Simulation summary

| Formula | Symmetry | Method | Result |
|---|---|---|---|
| Cu2O7Se2 | Pba2, orthorhombic | r²SCAN+rVV10 shifted to the HSE06 gap | real part of the refractive index for E ∥ a at 589 nm 3.18; nb(589 nm) 2.90; nc(589 nm) 2.64 |
| HgMoO6Ti | P3, trigonal | r²SCAN shifted to the HSE06 gap | ordinary index no at 589 nm (E ⊥ c) 2.58; nc(589 nm) 2.35 |